According to r²SCAN, Cr2NiS4 (Fd-3m) has a Ni–S nearest-neighbor distance of 2.23 Å and a Cr–S nearest-neighbor distance of 2.39 Å.
According to r2SCAN+rVV10, C18H10F12I2N2 (P-1) has a slope of Eg versus pressure of -94.3 meV/GPa, a theoretical derivative of the band gap with respect to ln V of 1.10 eV, a theoretical direct band gap deformation potential ∂Eg,dir/∂ln V of 1.10 eV and a hydrostatic bulk modulus of 11.7 GPa.